Calculated properties

Crystal, Space group, System, Method, Remark, Result
SiO2/GaN structure with polar interfaces, -, Si atom (bonded to 3 O at 1.63 to 1.64 Å and 1 Si at 2.37 Å; 1.4 Å from the defect's centre; 2.6 Å into the amorphous SiO2 from the interface at the Ga face (0001) of GaN) at an O vacancy (charge 0; 2.5 Å into the amorphous SiO2 from the interface at the Ga face (0001) of GaN) in a stack, HSE06 ΔSCF, atoms' shifts narrowly missed their lab check; one small model of the interface; the frozen core made Si's shifts 12% too large in test molecules, core-level Si 2p binding-energy shift (relative to the same atom without the defect) -0.58 eV
"P42/nmc tetragonal Hf0.5Zr0.5O2, Sr on 6.25% of cation sites, compensating O vacancies on 3.12% of O sites", -, "film constrained in plane to the (111) net of the polar phase, biaxially strained by 0%, own lowest-energy orientation, alloy modeled by one Hf15Zr15Sr2O62 SQS", HSE06 on r2SCAN+rVV10 geometries, "not checked against measurements; the tetragonal cell is distorted, and is tetragonal only on average", highest filled level relative to the polar Pca21 film's (aligned at the anions) -0.10 eV; lowest empty level relative to the polar Pca21 film's (aligned at the anions) 0.37 eV
zirconium disulfide (ZrS2), "P-3m1, No. 164", "(0001) cleavage, 1T, interplanar spacing at the cut 2.97 Å, S outermost on both halves", optB88-vdW on rescaled r2SCAN+rVV10 geometries, not checked against measurements, "relaxed work of separation (both faces together, in the 1×1 cell) 0.369 J/m²; rigid work of separation (both faces together, unrelaxed) 0.369 J/m²; peak traction (in rigid separation, estimated at r2SCAN+rVV10's peak opening) 1.65 GPa"
O interstitial in low-density amorphous InGaZnO4 (5.24 g/cm³), -, site average, HSE06 (relaxed in HSE06) + transition-state theory with r2SCAN prefactors, a learned potential made the glass; not checked against measurements; it may sooner change its charge at some sites; a lower hop is often missed, "log10 of the lowest-barrier hop's rate per second (charge -2, the spare oxide ion moves on, at 100 °C) 0.5; log10 of the lowest-barrier hop's rate per second (charge -2, the spare oxide ion moves on, at 250 °C) 3.9; log10 of the lowest-barrier hop's rate per second (charge -2, the spare oxide ion moves on, at 400 °C) 5.9"
carbon (C), "Fd-3m, No. 227", "defect pair of substitutional Be and substitutional Sn, charge +1, spin 1/2, about Cs symmetry, nucleus: Be with 6 C at 1.67 to 1.85 Å and 1 Sn at 2.08 Å, part of the defect, 3.55 Å from the atom with the most spin", DD-PBE0 on HSE06 geometries, -, isotropic ⁹Be hyperfine coupling a 0.91 MHz; axial ⁹Be hyperfine coupling b (A∥ = a + 2b) -0.91 MHz; quadrupole coupling eQVzz/h of ⁹Be 1.24 MHz; net spin on the atom (in its Voronoi cell) 0.022 electrons
gas-phase abstraction Co(Me-amd)2 + CH3 → Co(CH3NC(CH2)NCH3)(Me-amd) + CH4, -, "Me-amd: N,N'-dimethylacetamidinate", transition-state theory with Eckart tunneling on r2SCAN-D4//ωB97X-D3(BJ), not checked against measurements, "log10 of the rate constant in cm³ molecule⁻¹ s⁻¹ (100 °C, high-pressure limit) -16.2; log10 of the rate constant in cm³ molecule⁻¹ s⁻¹ (200 °C, high-pressure limit) -15.6; log10 of the rate constant in cm³ molecule⁻¹ s⁻¹ (300 °C, high-pressure limit) -15.1; log10 of the rate constant in cm³ molecule⁻¹ s⁻¹ (400 °C, high-pressure limit) -14.8"
amorphous In-Ga-Zn-O (In:Ga:Zn = 1:4:1), -, free of defects, LAK ΔSCF on r2SCAN geometries, such values missed their lab check; a learned potential made the glass, "change in the mean binding-energy difference O 1s less In 3d (relative to crystalline In2O3, highest of 8 quenched samples) 0.36 eV; scatter (1σ) of the change in the mean binding-energy difference O 1s less In 3d (over 8 quenched samples) 0.07 eV; change in the mean binding-energy difference O 1s less Zn 2p (relative to crystalline ZnO, mean over 8 quenched samples) -0.16 eV; change in the mean binding-energy difference O 1s less Zn 2p (relative to crystalline ZnO, lowest of 8 quenched samples) -0.35 eV; change in the mean binding-energy difference O 1s less Zn 2p (relative to crystalline ZnO, highest of 8 quenched samples) 0.00 eV; scatter (1σ) of the change in the mean binding-energy difference O 1s less Zn 2p (over 8 quenched samples) 0.11 eV"
interstitial H near the interface of SiO2 on relaxed Si0.25Ge0.75(001), -, "8.6 Å from interface 1 toward the Si0.25Ge0.75 bulk, bonded to 1 Ge and 1 Si when q = +1, to 1 Si when q = -1", TASK, one site in one model; shallow levels aren't counted, stable charge with the Fermi level at the VBM of Si0.25Ge0.75 1 e; stable charge with the Fermi level at the CBM of Si0.25Ge0.75 -1 e
ligand-exchange pathway from NbHCl4 + SiH4 to NbH2Cl3 + SiH3Cl in the gas phase, -, -, transition-state theory with Eckart tunneling on CCSD(T)//ωB97X-D3(BJ), "not checked against measurements; its basis overbinds saddles with such heavy atoms, so the barrier is probably too low", "log10 of the rate constant in cm³ molecule⁻¹ s⁻¹ (100 °C, high-pressure limit) -25.5; log10 of the rate constant in cm³ molecule⁻¹ s⁻¹ (200 °C, high-pressure limit) -23.0; log10 of the rate constant in cm³ molecule⁻¹ s⁻¹ (300 °C, high-pressure limit) -21.3; log10 of the rate constant in cm³ molecule⁻¹ s⁻¹ (400 °C, high-pressure limit) -20.1"
Si vacancy near the interface of nitrided SiO2 on Si(110), -, "on the Si side, 2.7 Å from interface 1, site with 4 Si nearest neighbors, Fermi level at the Si valence band maximum, Si reservoir", hybrid DFT (HSE06), one site in one model; the defect moves or rebonds away from this site; includes a wider rearrangement of the stack; its rebonding leaves an atom further out short of a bond; not checked against measurements, formation energy (charge 0) 3.02 eV
first transition state in the aqueous cleavage of the Si-O bond of Si(CH3)F2-OSiH3 (a cluster model of a low-k organosilicate) by acid hydrolysis with H3O⁺, -, "3 further explicit waters, etchant at 1 mol/L, associative path; at this point: Si-O forms", ωB97M-V/SMD//B3LYP-D4, -, Si-O Wiberg bond order (bond to the leaving group) 0.70; intrinsic atomic orbital charge on the central Si 1.90 e; intrinsic atomic orbital charge on the leaving O -0.99 e; Si-O Wiberg bond order (forming bond) 0.19
bare Ir(111) surface, -, "ordered monolayer of the phosphonic acid C12H27O3P (R-PO(OH)2 → RPO3* + H2, R = dodecyl), areal density 5.24 nm⁻², 1-molecule supercell", optB88-vdW on rev-vdW-DF2 geometries, this kind of calculation missed its lab check; such changes were mostly too negative; noisy by about 0.05 eV, change in work function on coating -1.99 eV
theta-Al2O3, C2/m, "Si on Al's site next to Si on Al's site, charge -2, Cs symmetry", DFT (r2SCAN), -, mean distance from Si to 3 O neighbours (for the defect's Si with the shorter distance to its nearest O) 1.662 Å; mean distance from Si to 3 O neighbours (for the defect's Si with the longer distance to its nearest O) 1.754 Å; net spin moment 0 μB
tetragonal P4mm BaTiO3(001) ferroelectric capacitor with Fe(001) electrodes under short-circuit boundary conditions, -, "16 cation planes thick, ending in TiO2 below and BaO above, bcc Fe strained to fit the film, abrupt single-domain model, polarized away from the top interface", RPBE on r2SCAN+rVV10 geometries, "not checked against measurements; carriers spilled into the film in r2SCAN+rVV10, so barriers and fields reflect a pinned band edge, not the interface", out-of-plane electric field in the film (negative if it opposes the polarization) 0.0 MV/cm
a shorted capacitor of tetragonal (P4mm) BaTiO3 (001) between Pt(001) electrodes, -, "17 cation planes thick, ending in TiO2, fcc Pt strained to fit the film, abrupt single-domain model, with Hf in place of all the outermost cations at its top interface, polarized toward the top interface, reached by spontaneous reversal from the opposite polarity", PBEsol with a finer k-mesh on r2SCAN+rVV10 geometries, the same calculation in HSE06 missed its lab check; a band edge may be pinned at the Fermi level, electron barrier (interface that the polarization points away from) 0.27 eV; electron barrier (interface that the polarization points toward) 0.41 eV; hole barrier (interface that the polarization points away from) 1.56 eV; hole barrier (interface that the polarization points toward) 1.42 eV
InAl3P4, P-43m, "interstitial Mn, an ordered alloy, in the growth that favours it most, with chemical potentials relative to the elements of -0.58 eV for Mn", r2SCAN with HSE06 band edges, a lower state may be missing; an unsure finite-size correction; not checked against measurements, formation energy with Fermi level at valence band top (charge +3) 0.13 eV
α-cristobalite SiO2(101) with a single-silanol surface concentration of 4.9 × 10¹⁴ cm⁻², -, "reaction O-NbF4* + H2O → O-NbF3(OH)* + HF (co-reactant's ligand exchange; following O-H* + NbF5 → O-NbF4* + HF; the grafted Nb is bonded to one O and one OH of the surface), simulation box cross-sectional area: 1.63 nm2", r2SCAN+rVV10, -, "highest occupied level of the slab (before the step, relative to vacuum) -8.38 eV; lowest unoccupied level of the slab (before the step, relative to vacuum) -4.26 eV; change in the cell's outward dipole (at the transition state, from the surface before the step) -0.09 e Å"
an As vacancy near the interface of Al2O3 on In0.5Ga0.5As(110), -, "7.1 Å into the In0.5Ga0.5As from interface 1, the upper (110) face of In0.5Ga0.5As against Al2O3, at a site bonded to 2 Ga + 2 In", hybrid DFT (HSE06), one site in one model; a metastable level; this method missed its lab check; includes rebonding, mass-weighted displacement ΔQ between the charge states (0/-1) 13.4 amu^½ Å
diamond cubic silicon, "Fd-3m, No. 227", "defect pair of substitutional In and a Fe interstitial defect, ground-state configuration in each charge state", DD-r2SCAN, -, lowest principal value of the elastic dipole (positive if it expands the crystal) (charge 0) 7.6 eV; middle principal value of the elastic dipole (positive if it expands the crystal) (charge 0) 10.2 eV; highest principal value of the elastic dipole (positive if it expands the crystal) (charge 0) 10.7 eV
reaction Rh(CH2CHCHCH2)(Cp)* → Rh(CH2CHCHCH)(Cp)* + H* on Rh(111) precovered with 7.6 CO per nm², -, slab area 1.57 × 10⁻¹⁴ cm² per cell, optB88-vdW//rev-vdW-DF2, "the same calculation in rev-vdW-DF2 missed its lab check on clean surfaces' barriers; only an estimate, as no saddle converged; it binds differently on the clean surface", "energy of the transition state less that on the clean surface, both relative to the gas 0.50 eV"
a-In-Ga-O (cation ratio In:Ga = 2:1), -, "Ga atom (with a share of the trapped electrons; neighbours O at 1.87, 1.95 and 1.97 Å; nearest metal In at 2.65 Å; 1.81 Å from the defect) at an O vacancy holding one H (charge -1; as H on metal; the missing O was bonded to 2 In and 1 Ga; nearest metals In at 1.6 Å, Ga at 1.8 Å, In at 2.2 Å, In at 3.5 Å and In at 3.5 Å)", HSE06 ΔSCF on r2SCAN geometries, "not checked against measurements; a learned potential made the glass; it may ionize in a larger cell; metals trap two of the electrons, and in HSE06 such forms are almost never as stable as charge +1; without the cell's charged background, about 0.2 eV higher per unit of positive charge", core-level Ga 2p binding-energy shift (relative to its element's mean in the defect-free film) -0.44 eV
"Ta/Al3Ta(110) (adatom, Al-terminated surface, preadsorbed F at 8.6 nm⁻²)", -, slab area 1.4 × 10⁻¹⁴ cm² per cell, RPBE//rev-vdW-DF2, the same calculation in rev-vdW-DF2 missed its lab check on clean surfaces; the surface itself rearranges, formation energy (against Ta(s)) 1.82 eV; change in adsorption energy from the clean surface (positive if weaker) -0.20 eV
wurtzite gallium nitride, "P63mc, No. 186", "defect pair of Fe substituting for Ga and P substituting for N, charge 0, spin 5/2, about C3v symmetry, nucleus: Ga with 4 N at 1.93 to 1.96 Å, 2.94 Å from the atom with the most spin, mean of 3 alike", hybrid DFT (HSE06), the isotropic part lacks core polarization, principal ⁶⁹Ga hyperfine value (smallest in size) 5.22 MHz; principal ⁶⁹Ga hyperfine value (middle in size) 6.16 MHz; principal ⁶⁹Ga hyperfine value (largest in size) 8.33 MHz
TS for inward diffusion of O at Al-terminated RuAl(100), -, "O coverage 9.8 nm⁻² (7 per cell), least strongly bound atom between its lowest-energy surface and subsurface (depth ≤ 2.15 Å) sites, others stay on the surface", rev-vdW-DF2, "the layer reconstructs the surface, and other reconstructions may be lower; a whole plane shifted sideways, so it may depend on the slab's size; the saddle leads to a state with another adatom moved", "largest displacement of a host atom (in the cell, from all its O atoms together) 2.34 Å; strain energy of the host lattice (in the cell, from all its O atoms together) 8.37 eV"